Simulation summary

formula; symmetry; case; method; result
LaPd4Ga; Cmmm, no. 65; -; HSE06 hybrid DFT; "mean density of states in a window of roughly ±0.4 eV centred on EF 0.280 states/eV per atom; G_VRH 42.93 GPa; VRH Young's modulus 115.7 GPa; νH 0.347"
Ba6RhSb2; P31m, no. 157; N_i×, 27-atom cell; vdW-DF-C09; mean density of states in a window of roughly ±0.4 eV centred on EF 0.706 states/eV per atom
Ca4Au3Sb; I4/mmm, no. 139; -; r²SCAN+SOC; mean density of states in a window of roughly ±0.4 eV centred on EF 0.402 states/eV per atom
Ti2Co; Fd-3m, no. 227; Mg_Ti (6-fold site), 1 in 16; HSE06 hybrid DFT; mean density of states in a window of roughly ±0.4 eV centred on EF 0.700 states/eV per atom
In4NAs2Sb; R3m, no. 160; V_In× (next to 1 As and 3 Sb), 32-atom cell; r2SCAN meta-GGA; mean density of states in a window of roughly ±0.4 eV centred on EF 0.246 states/eV per atom
Zr2Ti6Si7Ge; Cm; neutral Zr-on-Ti antisite (site 3 of 5), 32-atom cell; DFT-LDA; mean density of states in a window of roughly ±0.4 eV centred on EF 0.396 states/eV per atom
MnP-type PdSi; Pnma; Ni substituting for Pd, 1 in 16; DFT (PBEsol); mean density of states in a window of roughly ±0.4 eV centred on EF 0.277 states/eV per atom
U2Pt2Sn; P4/mbm, no. 127; -; HSEsol; "mean density of states in a window of roughly ±0.4 eV centred on EF 0.461 states/eV per atom; spin polarization P close to the Fermi level 8.46 %; largest atomic spin magnetic moment 1.951 μ_B"
WP2; C2/m; Cl substituting for P (8-fold site), 8.33% Cl; rev-vdW-DF2; mean density of states in a window of roughly ±0.4 eV centred on EF 0.343 states/eV per atom
delafossite YbAgO2; -; -; DFT (PBEsol); mean density of states in a window of roughly ±0.4 eV centred on EF 2.905 states/eV per atom
EuCa2SnPb3; C2/c, no. 15; -; HSE06 hybrid DFT; "mean density of states in a window of roughly ±0.4 eV centred on EF 0.387 states/eV per atom; spin polarization P close to the Fermi level 4.99 %; largest atomic spin magnetic moment 7.033 μ_B"
TiV5Cr2; I4/mmm, no. 139; -; DFT (PBEsol); mean density of states in a window of roughly ±0.4 eV centred on EF 1.452 states/eV per atom